Simulation summary

Formula  Space group  Case  Theory  Remark  Result
gas-phase abstraction MoH2(EtCp)2 + O → MoH(EtCp)2 + OH  -  -  ωB97X-D3(BJ)  -  d(Mo-H) for the reacting bond of reactant 1 1.67 Å; Mo–H Mayer bond order in the first reactant (reacting bond) 0.84; net charge on the Mo atom in reactant 1 by Hirshfeld partitioning 0.35 e
gas-phase protolysis Ni(CH2CHCH2)Cp + (CH3)3CNH2 → Ni((CH3)3CNH)Cp + CH3CHCH2  -  -  ωB97M-V//ωB97X-D3(BJ)  this method missed its lab check on activation energies  H(TS) − H(separated reactants) at 298 K on the triplet (S = 1) surface 88.6 kJ mol⁻¹
BiSbTe₃  P2/m, monoclinic  Er_Bi center, ordered alloy  hybrid DFT (HSE06)  this method missed its lab check  only thermodynamically stable charge state 0.00 e
α-cristobalite SiO₂(101) surface with a single-silanol density of 4.9 nm⁻²  -  reaction O-VO(OiPr)2* + O → O-VO(OiPr)(OCMe2)* + OH (hydrogen abstraction by a radical; following O-H* + VO(OiPr)3 → O-VO(OiPr)2* + iPrOH; the grafted V is bonded to one O of the surface), surface cell area 1.63 nm²  r2SCAN+rVV10  not checked against measurements  net reaction energy including product desorption, from separated reactants to separated products -1.34 eV
amorphous In-Ga-O with In:Ga = 2:1  -  O atom (bonded to 3 In and 1 Ga at 2.13 to 2.19 Å), no defects, quench #8  HSE06 on r2SCAN geometries  such values missed their lab check; a learned potential made the glass; the sign means little, as η is near 1  electric quadrupole coupling constant C_Q of the O-17 nucleus 3.37 MHz
H absorbed interstitially just under the (100) surface of Mo  -  10.1 H/nm² adlayer (8 per cell), weakest-bound atom placed in its most stable position 2.15 to 4.3 Å beneath the surface, all others adsorbed  rev-vdW-DF2  this method missed its lab check on pure metals  ΔE vs. H(ads) 1.08 eV
bare monoclinic HfO2(-111)  -  one impact of a neutral 25 eV Xe atom, incident along the normal, on a line that passes 0.80 Å from O 1.2 Å below the top and 1.59 Å from Hf 1.2 Å below the top, slab at 0 K, depths below the host's highest atom, negative above it  r2SCAN molecular dynamics  one trajectory, not a mean  distance from the projectile to the nearest atom at 60.2 fs 2.10 Å; distance from the projectile to the nearest atom at 80.1 fs 2.47 Å; distance from the projectile to the nearest atom at 163.8 fs 2.66 Å; distance from the projectile to the nearest atom at 220.8 fs 2.88 Å; distance from the projectile to the nearest atom at 247.8 fs 3.34 Å; distance from the projectile to the nearest atom at 301.6 fs 3.87 Å
gaseous HfH3  -  name: hafnium trihydride  r2SCAN-D4//ωB97X-D3(BJ)  a ground state's spin is unsure  adiabatic EA 0.61 eV
beta-Si₃N₄  -  Zn_Si center, defect conc. 1E20/cm³, zero charge, 2 unpaired e⁻, directional avg.  r2SCAN + T-matrix and Boltzmann transport  this method missed its lab check; leaves out scattering by the defect's spin or reorientation; may not be converged in the phonon mesh; this method makes the pure crystal's conductivity far too high; the force constants are rough; sensitive to a small gap between the defect's levels  phonon thermal conductivity at 300 K with the defect's mass mismatch but unchanged force constants 134 W/mK; κ_lat at 300 K with the defect modeled as a pure force-constant perturbation 85.5 W/mK
amorphous oxide with a metal composition of In:Ga:Zn = 2:1:2  -  O atom (bonded to 3 In; 3.06 Å from the defect) at an O vacancy holding one H (charge -1; as H on metal; the missing O was bonded to 2 In and 1 Ga; nearest metals Ga at 1.6 Å, In at 1.6 Å, In at 2.8 Å, Ga at 3.2 Å and Zn at 3.5 Å)  DFT (r2SCAN)  such values missed their lab check; a learned potential made the glass; it may ionize in a larger cell; metals trap two of the electrons, and in HSE06 such forms are almost never as stable as charge +1  electric quadrupole coupling constant C_Q of the O-17 nucleus 4.62 MHz; η_Q 0.32
rutile GeO₂  -  Rh_Ge center, charge +1, spin 1, about D2h symmetry, nucleus: O with 3 Ge at 1.88 to 1.90 Å, 3.92 Å from the atom with the most spin, mean of 8 alike  PBEsol on HSE06 geometries  -  isotropic hyperfine parameter a for ¹⁷O -0.53 MHz; anisotropic part b of the ¹⁷O hyperfine interaction (A∥ = a_iso + 2b) -0.85 MHz; nuclear quadrupole coupling constant of ¹⁷O 7.71 MHz; Voronoi spin population of the atom 0.009 electrons
an O vacancy with added 2 F near the interface of monoclinic HfO2(001) on amorphous SiO2  -  0.5 Å into the monoclinic HfO2 from interface 2  HISS  one site in one model; shallow levels aren't counted; includes a wider rearrangement of the stack  stable charge across the gap of monoclinic HfO2 0.00 e